formula, symmetry, case, functional, remark, result
aluminum nitride (AlN), -, "native N interstitial neighboring an Y-for-Al substitution, net charge -1 e", DFT-r2SCAN, such values missed their lab check, "initial-state chemical shift of the nitrogen 1s binding energy for one atom 1.1 Å from the centre of the defect, referenced to the perfect lattice -0.87 eV; initial-state chemical shift of the nitrogen 1s binding energy for one atom 1.5 Å from the centre of the defect, referenced to the perfect lattice -0.87 eV; N 1s binding energy shift from the defect-free crystal in the initial-state approximation, for one atom 2.5 Å from the defect centre (lower value of 2 site types at this distance) -1.21 eV; initial-state N 1s core-level shift (CLS, binding-energy scale) from pristine bulk for one atom in the shell 2.5 Å from the defect center, higher in value of the shell's 2 site classes -1.08 eV; initial-state chemical shift of the nitrogen 1s binding energy for one atom 3.0 Å from the centre of the defect, referenced to the perfect lattice -1.22 eV; N 1s binding energy shift from the defect-free crystal in the initial-state approximation, for one atom 3.1 Å from the defect centre (lower value of 2 site types at this distance) -0.88 eV"
β-ZrF4(100) bearing one additional ZrF4 unit, -, "reaction Zr* + 4 F* + CH3CN(g) → ZrF4(CH3CN)(g) at the added Zr atom (originally bonded to 6 F), 1.54 nm² slab cell", ωB97M-V//r2SCAN+rVV10, not checked against measurements, overall reaction energy per atom removed 1.25 eV
tungsten disulphide (WS2), P63/mmc, "2H, uniaxial tensile stress along [2-1-10]", r2SCAN+rVV10, the structure may change to another form before the highest stress, true axial stress σt under 20% tensile strain 21.1 GPa; true axial stress σt under 22.5% tensile strain 21.5 GPa; true axial stress σt under 25% tensile strain 21.1 GPa
amorphous In-Ga-Zn-O (In:Ga:Zn = 2:1:3), -, "O atom (neighbours Ga at 1.88 Å (which has 4 O), In at 2.18 Å (5 O), In at 2.25 Å (4 O), In at 2.34 Å (5 O); 2.6 Å from the defect) at an O vacancy (charge 0; the missing O was bonded to 3 In; nearest metals In at 1.9 Å, In at 2.0 Å, In at 2.6 Å, Ga at 2.7 Å and Ga at 3.2 Å)", LAK on r2SCAN geometries, such values missed their lab check; a learned potential made the glass, C_Q(¹⁷O) 2.95 MHz; EFG asymmetry parameter η 0.59
aqueous species Ge(OGeH3)2(GeH3)–GeH3, -, "bond at the dash intact, prior to any attack", B3LYP-D4/C-PCM, -, interatomic distance r(Ge-Ge) for the bond to the departing group 2.447 Å
the gas-phase protolysis Ir(Me-amd)(CO)2 + HCl → IrCl(CO)2 + HMe-amd, -, "HMe-amd: N,N'-dimethylacetamidine, Me-amd: N,N'-dimethylacetamidinate", transition-state theory with Eckart tunneling on PBE0-D3(BJ)//ωB97X-D3(BJ), "the same calculation in ωB97M-V missed its lab check on rates; overstated, as the saddle lies below the reactants; the pair may be trapped as a complex", log10 k_HPL at 100 °C (k in cm³/molecule/s) -16.3; log10 k_HPL at 200 °C (k in cm³/molecule/s) -14.4; log10 k_HPL at 300 °C (k in cm³/molecule/s) -14.0; log10 k_HPL at 400 °C (k in cm³/molecule/s) -13.9
short-circuited Ru(0001)/wurtzite AlN(0001)/Ru(0001) capacitor, -, "8 cation planes thick, hcp Ru strained to fit the film, abrupt single-domain model, with 1/3 N added for each outermost cation at its top interface, at the bottom electrode", r2SCAN+rVV10, this method missed its lab check; includes any change in the interface's bonding, change in electron Schottky barrier height on polarization reversal (P away from minus toward the electrode) -0.10 eV; eff. screening length -0.003 Å
single interstitial Zr atom in a-Si3N4, -, averaged over the lowest-energy site in each cell, DFT-r2SCAN, not checked against measurements; a learned potential made the glass; the guest binds to a flaw of the glass in some cells, (4+/2+) level relative to the valence band maximum 0.45 eV; (2+/0) level relative to the valence band maximum 1.31 eV
CuAu-type InGaAs2, -, "Ga-site vacancy neighboring a Sn-for-In substitution, q = -2, mostly random alloy modeled by alternating In/Ga (001) layers", DFT-r2SCAN, "such values missed their lab check, which had only other elements; one k-point can split like atoms by about 0.3 eV", "initial-state chemical shift of the indium 3d binding energy for one atom 6.1 Å from the centre of the defect, referenced to the perfect lattice -0.53 eV"
HZO (HfZrO4), Pc, "native O interstitial neighboring a Si-for-Hf substitution, polar orthorhombic phase, Hf and Zr in alternate (001) planes, charge +2, at a 4-fold site of O, C1 symmetry, local vibrational mode: the 4th highest of 5, mainly a stretch of O-Si", DFT-r2SCAN, "its lab check passed, but had no case like this", mode frequency (harmonic) 874 cm⁻¹; wavenumber ν̃ in the harmonic approximation (Si-30 replacing Si-28 on the defect's Si site) 865 cm⁻¹; ¹⁸O-labelled mode wavenumber in the harmonic approximation (label replacing one ¹⁶O at 1.64 Å from the Si of the defect) 852 cm⁻¹
alpha-aluminum oxide, -, "La-for-Al substitution neighboring a C-for-O substitution, charge +1, spin 1/2, about C1 symmetry, nucleus: La with 9 O at 2.16 to 2.99 Å and 1 C at 2.38 Å, part of the defect, 2.38 Å from the atom with the most spin", DD-PBE0 on HSE06 geometries, this charge is never the stable one, atomic spin population (Voronoi partitioning) 0.011 electrons
amorphous In-Ga-Zn oxide (In:Ga:Zn = 2:3:1), -, "O atom (bonded to 2 In, 1 Ga and 1 Zn; 3.36 Å from the defect) at an O vacancy (charge 0; the missing O was bonded to 1 In and 2 Ga; nearest metals Ga at 1.6 Å, In at 1.7 Å, Ga at 2.2 Å, Zn at 2.9 Å and In at 3.1 Å)", LAK on r2SCAN geometries, "such values missed their lab check; a learned potential made the glass; the sign means little, as η is near 1", C_Q(¹⁷O) 1.92 MHz
the aqueous oxidation of the Si-Sn bond of SiH3-SnH3 (a cluster model of SiGeSn) by H2O2, -, "3 further explicit waters, etchant at 1 mol/L, a second alternative to the lowest path found, multistep oxidation", LC-ωPBE-D3(BJ)/SMD//B3LYP-D4, this method missed its lab check, Gibbs free energy barrier at 25 °C (largest rise from the reactants or any preceding minimum) 151.8 kJ/mol
(101) face of alpha-cristobalite SiO2 carrying 4.9 hydroxyls per square nanometre as single silanols, -, "O atom (in C3H9O4Si; bonded to 2 O) of the adsorbed product of the step O-SiHMe(OEt)* + O3 → O-SiH(OEt)(OOOMe)* (earlier: SiHMe(OEt)2 binds at O-H and loses OEt as EtOH), areal coverage of 0.61 per square nanometer", HSE06 ΔSCF on r2SCAN+rVV10 geometries, "its lab check passed, but had no case like this; the product may have lower forms; less sure, as electrons probably drifted into a level that the hole pulls down", "EB(O 1s) (adsorbate-free surface E_vac = 0, calibrated to one experimental line) 540.72 eV; EB(O 1s) − EB(substrate O 1s) 2.77 eV"
amorphous In-Ga-Zn-O (In:Ga:Zn = 1:4:1), -, "O atom (neighbours Ga at 1.85 Å (which has 4 O), Ga at 1.91 Å (5 O), Ga at 2.05 Å (5 O); 2.34 Å from the defect) at an O vacancy (charge +2; the missing O was bonded to 1 In and 2 Ga; nearest metals Ga at 2.1 Å, Ga at 2.3 Å, Ga at 2.5 Å, In at 2.9 Å and Ga at 2.9 Å), convolved with a 1 eV broadening function, energies calibrated on the observed peak of ZnO", r2SCAN with half a core hole, not checked against measurements; a learned potential made the glass, "σ_peak (O K-edge absorption, 1st of 2 peaks) 1.15 Mb; O K-edge XAS intensity at the top of peak 2 of 2 (as a cross section) 0.87 Mb"
monoclinic hafnia, -, "Y-for-Hf substitution neighboring a Ta-for-Hf substitution, q = -1, S = 1/2, approximately C1 symmetry", DFT-HSE06, -, N↑ − N↓ summed over all Hf atoms 0.07 electrons; N↑ − N↓ summed over all O atoms 0.25 electrons; N↑ − N↓ summed over all Ta atoms 0.68 electrons; N↑ − N↓ summed over all Y atoms 0.00 electrons
non-crystalline Ga-Zn oxide of metal composition Ga:Zn = 5:1, -, "O atom (bonded to 3 Ga and 1 Zn; to 2 Ga and 2 Zn without the defect; 3.26 Å from the defect) at interstitial H (charge -1; as a hydroxyl; nearest metals Ga at 2.3 Å, Ga at 2.4 Å, Ga at 2.4 Å, Zn at 2.7 Å and Ga at 3.1 Å)", HSE06 on r2SCAN geometries, such values missed their lab check; a learned potential made the glass; metals trap two of the electrons; includes a lasting rearrangement of the glass, C_Q(¹⁷O) -3.80 MHz
orthorhombic Pbcn (No. 60) HfO2 with an uncompensated O-vacancy fraction of 1.56% of the O sites, -, "epitaxially constrained to the polar phase's 0% biaxially strained (001) plane, in its own most stable orientation, Hf32O63 cell", HSE06 on r2SCAN+rVV10 geometries, not checked against measurements, "shift of the highest occupied level from its position in the polar Pca2_1 film, using anion alignment 0.08 eV; conduction-band offset relative to the polar Pca21 film (anion-aligned) 0.11 eV"
substitutional bismuth on an tungsten site in a-Ta40W35Si25, -, site-averaged, RPBE on r2SCAN geometries, not checked against measurements; a learned potential made the glass; some hops differ from the host atom's; only 1 site gave a value; sites were chosen for an easy hop of the host's atom, solute–vacancy binding energy for an adjacent W vacancy (positive = attraction) 0.34 eV; relative activation energy for vacancy hopping vs W (barrier difference less binding) -2.76 eV
bixbyite indium(III) oxide, Ia-3, "Ga-for-In substitution, charge-state-specific ground-state geometry", HSEsol, not checked against measurements, "(+/0) level relative to the valence band maximum 0.15 eV; pressure coefficient of the (+1/0) charge transition level with respect to the valence band edge -10 meV/GPa; d(EC − ET)/dp, +1/0 level 45 meV/GPa"
germanium (Ge), -, "substitutional S dopant neighboring a substitutional In dopant, at the measured lattice, charge 0, spin 1/2, about C3v symmetry, nucleus: Ge with 4 Ge at 2.45 to 2.46 Å, 2.45 Å from the atom with the most spin, mean of 6 alike", DD-PBE0 on HSE06 geometries, the cell is far too small for this state; sensitive to the k-mesh; the isotropic part lacks core polarization, isotropic hyperfine coupling A_iso of the ⁷³Ge nucleus -7.68 MHz; ⁷³Ge dipolar hyperfine constant T (A∥ = a_iso + 2T) -0.38 MHz
"OH-terminated a-InGaZnO4, reconstructed, then dosed with HF at 3.4 nm⁻²", -, "recoil ejection of ZnF from the surface, one trajectory at a recoil energy of 8.927 eV, collective outward-normal kick to ZnF including bridging ligands, 3 Zn-O and 1 F-Zn surface bonds, Zn 1.29 Å below the highest atom, 1.16 nm² cell, 0 K, departing species defined as the kicked atoms and any ligands hanging on them, excluding any that split off", r2SCAN molecular dynamics, "may be off, as the trajectory didn't conserve energy well; a learned potential made the glass", M_frag (atomic spheres) at 119.8 fs 0.00 μB; M_frag (atomic spheres) at 154.3 fs 0.00 μB; M_frag (atomic spheres) at 203.78 fs 0.00 μB
bare Nb(110), -, "reaction TiCl4 → TiCl3* + Cl* (dissociative adsorption), 1.23 nm² cell", rev-vdW-DF2//r2SCAN+rVV10, not checked against measurements; a structure isn't fully relaxed, "reaction energy at the most stable site found, from separated reactants to product -4.19 eV"
GeSe in non-crystalline form, -, "reaction Ge-Se + H2 → Ge-H + H-Se of one molecule with one Ge-Se bond, once reacted, at one 2.4-Å bond, selected as giving a low product energy, whose attacked Ge carries 4 Se and whose leaving Se carries 2 Ge set at 94° to the bond", r2SCAN+rVV10, a learned potential made the glass, internuclear distance r between the attacked germanium and the leaving selenium 3.80 Å; Ge···H separation of the attacked centre and the guest molecule's attacking atom 1.53 Å; r(attacking H···transferred H) 3.44 Å; distance of the transferred hydrogen atom from the leaving selenium atom 1.50 Å
cubic yttria, Ia-3, "Zr-for-Y substitution neighboring a F-for-O substitution, charge-state-specific ground-state geometry", DFT-HSE06, not checked against measurements, "(+/0) level relative to the valence band maximum 4.74 eV; pressure coefficient of the (+1/0) charge transition level with respect to the valence band edge 19 meV/GPa; d(EC − ET)/dp, +1/0 level 10 meV/GPa"
(0001) face of ruthenium with 25% of its hcp hollows filled by oxygen in a 2×2 superstructure, -, "C atom (bonded to 3 H and C) of intact adsorbed BuPO3H2, areal coverage of 0.57 per square nanometer", RPBE ΔSCF on r2SCAN+rVV10 geometries, "its lab check passed, but had no case like this", "C 1s binding energy (referenced to the Fermi level, calibrated to one measured line) 284.23 eV"
Co, Fm-3m, "Mn-N pair (Mn on Co's site and interstitial N), 108-site supercell, 1.91 Å apart, sharing 4 host neighbours, N beside 5 Co", DFT-r2SCAN, -, minimum N-Co distance 1.84 Å
"short-circuited Al/PbZr0.5Ti0.5O3/Al heterostructure (tetragonal P4mm film, all layers (001)-oriented)", -, "16 cation planes thick, ending in (Zr,Ti)O2 below and PbO above, ordered alloy, fcc Al strained to fit the film, abrupt single-domain model, polarized away from the top interface, planes counted from the interface that the polarization points away from", r2SCAN+rVV10, not checked against measurements, out-of-plane polar cation–anion displacement δz in cation plane 7 0.46 Å; out-of-plane polar cation–anion displacement δz in cation plane 8 0.34 Å; out-of-plane polar cation–anion displacement δz in cation plane 9 0.46 Å; out-of-plane polar cation–anion displacement δz in cation plane 10 0.34 Å; out-of-plane polar cation–anion displacement δz in cation plane 11 0.46 Å; out-of-plane polar cation–anion displacement δz in cation plane 12 0.34 Å
gallium(III) nitride (GaN), P63mc, "Cr substituting for Ga at an a-type threading edge dislocation (TED), Burgers vector 1/3⟨11-20⟩, line along [0001], glide plane (1-100), core structure: 8 ring, one defect per 10.4 Å of line", HSE06 on r2SCAN geometries, not checked against measurements, "lowest-formation-energy charge state in the dislocation core, EF at midgap 0.00 e; most stable charge state in the bulk with the Fermi level at mid-gap 1 e; core-site defect level (+1/0) above bulk Ev 1.55 eV; core-site defect level (0/-1) above bulk Ev 2.57 eV; core-site defect level (-1/-2) above bulk Ev 2.67 eV; ε(+1/0) − E_VBM in the bulk 2.01 eV"
tetragonal STO, -, "Mn-for-Ti substitution, charge -2, spin 5/2, about Ci symmetry, nucleus: Ti with 6 O at 1.81 to 2.03 Å, 3.88 Å from the atom with the most spin, mean of 4 alike", PBEsol on HSE06 geometries, some of the distortion may be the host's own, atomic spin population (Voronoi partitioning) 0.051 electrons
transformation of H2O2 plus Si(OH)2(OSiH3)2 into H2O plus Si(OH)(OOH)(OSiH3)2 under aqueous conditions, -, "purely implicit solvation in pure water, undissociated molecules at 1 M", DLPNO-CCSD(T)/CBS//B3LYP-D4 plus ωB97M-V/SMD solvation, checked against only a few measurements, ΔrG(25 °C) 24.0 kJ/mol
monoclinic HfO2(010) between TiN(001) electrodes, -, Ti atom (bonded to 5 N at 1.97 to 2.12 Å and 1 F at 2.37 Å; bonded to the added F; 2.2 Å into the electrode from the electrode's outer plane) at interstitial F (2.3 Å into the electrode from the electrode's outer plane) in a stack, LAK ΔSCF on r2SCAN geometries, "atoms' shifts narrowly missed their lab check; one small model of the interface; the stack has a lower, rebuilt form; includes a wider rearrangement of the stack; atoms move off their sites", "Ti 2p3/2 BE (vs. EF, calibrated to one measured line) 454.63 eV; ΔBE of Ti 2p (reference: mean line inside the electrode, defect absent) -0.34 eV"